Computed values

PBEsol + Landauer transport predicts that W-doped Σ5 (210)[001] symmetric tilt grain boundary in fcc Ir (substituting for Ir, 3.03 solute atoms per nm²) (remark: the same calculation in r2SCAN missed its lab check on pure metals' clean boundaries; may not be converged) has a specific resistance added to the clean boundary's of 0.196 fΩ m², a specific resistance of 0.644 fΩ m², a mean electron reflection probability of 57.0 % and a Landauer conductance per area of 0.8860 ×10¹⁵ S/m².
LAK on r²SCAN geometries predicts that an O atom (bonded to 1 In, 1 Ga and 2 Zn; 2.96 Å from the defect) at interstitial H (charge +1; as a hydroxyl; nearest metals Zn at 2.4 Å, Zn at 2.5 Å, Zn at 2.5 Å, In at 2.7 Å and Ga at 2.9 Å) in InGaZnO4 with an amorphous structure (remark: such values missed their lab check; a learned potential made the glass) has a quadrupole coupling C_Q of ¹⁷O of 3.06 MHz.
transition-state theory on optB88-vdW//r²SCAN+rVV10 predicts that the reaction Si-H* + MoOCl4 → Si-(MoOCl4·H)* on α-cristobalite SiO2(101) with 4.9 Si-H per nm² (1.63 nm² cell, gas at 10 Pa) (remark: r2SCAN+rVV10 missed its lab check on sticking probabilities; with estimated vibrations) has a log10 of the rate constant of the reaction from the adsorbed state in s⁻¹ (250 °C) of -0.6.
binary-encounter-Bethe (BEB) theory on Hartree-Fock orbitals with an ωB97M-V threshold gives gaseous SiH3(dmae) (name: (2-dimethylaminoethoxy)silane) (remark: not checked against measurements) a peak total electron-impact ionization cross section of 17.7 Å² and an electron energy at the peak of the ionization cross section of 78 eV.
rev-vdW-DF2//r²SCAN+rVV10 predicts that bis(ethylbenzene)molybdenum adsorbed on clean (110) facet of W (1.13 nm² cell) (remark: this method missed its lab check on desorption; a lower, reacted state exists; a structure isn't fully relaxed; crowded by its periodic images; the adsorbed molecule has a nearly broken bond) has a molecular adsorption energy (negative if bound) of -4.07 eV.
r²SCAN+rVV10 predicts that TiO2:Al,H (rutile, 1 Al_Ti + 1 H_i in 8 f.u.) (lowest arrangement found, (101) film clamped to the lattice of IrO2, space group P1, the ideal rutile cell's axes) (remark: not checked against measurements; for one orientation of the dopants) has a lattice constant a of 4.679 Å, a lattice constant b of 4.417 Å, a lattice constant c of 2.949 Å, a volume per formula unit of 30.47 Å³ and a largest deviation of a cell angle from 90° of 0.7 degrees.
RPBE//r²SCAN+rVV10 predicts that the etch step (*Si)SiF3 + H2O(g) → *SiH + SiF3(OH)(g) (H2O breaking the last Si-Si back bond; once the site has reacted with 2 HF) on Si(110), with one H on each top Si atom (1.25 nm² cell) (remark: not checked against measurements; may include the relief of strain in an etched pit) has a reaction energy (from the separated reactants to the separated products) of -2.93 eV, a reaction energy (from the separated reactants to the adsorbed products, before desorption) of -2.77 eV and a desorption energy of the gaseous product of -0.16 eV.
HISS predicts that O-site N in amorphous Ga-Zn mixed oxide ([Ga]:[Zn] = 5:1) (at an O site originally bonded to Ga at 1.83 Å, Ga at 1.84 Å, Ga at 1.92 Å, Fermi level at the conduction band minimum, against ½N2 and ½O2) (remark: a learned potential made the glass; not checked against measurements, and a related check on crystals missed; a single hole may be bound too weakly; one site in one model) has a formation energy (charge 0) of 4.86 eV.
RPBE//r²SCAN+rVV10 gives the etch step *CoCl + *Cl → CoCl2(g) (the Co is an adatom, and takes Cl from the terrace) on Co(0001) with 7.1 Cl/nm² on the terrace (0.84 nm² cell) (remark: not checked against measurements; the open-shell product is less sure) an overall barrier (largest rise from any state to a later one, desorption included) of 0.70 eV.
HSE predicts that an adatom of W on free-standing monolayer 2H-MoS2 (remark: the same atoms are lower as another defect; such sites, shapes and spins missed their lab check) has a Bader charge of the W atom (charge +1) of 1.05 e, a net spin moment (charge 0) of 0.0 μB, a distance from the W atom to its nearest neighbour, S (charge 0) of 2.29 Å, a height of the W atom above the sheet's outer atomic plane (charge 0) of 0.03 Å, a Bader charge of the W atom (charge 0) of 0.99 e and a net spin moment (charge -1) of 1 μB.
r²SCAN with HSE06 band edges + a polaron self-interaction correction predicts that a Be atom occupying a B lattice site in Al7 B1 N8 (space group Cm) (an ordered alloy) (remark: the host's gap may be too narrow; this method missed its lab check) has a transition level above valence band (0/-1) of 1.06 eV and a transition level below conduction band (0/-1) of 4.02 eV.
rev-vdW-DF2 predicts that O diffusion into the Ru(10-10) surface (1.4 O atoms/nm², from its most stable site on the surface to that up to 2.15 Å deep) has an overall barrier (without zero-point energy) of 3.79 eV, a zero-point correction to the barrier of 0.01 eV and a rate prefactor (300 °C) of 4.2e+12 s⁻¹.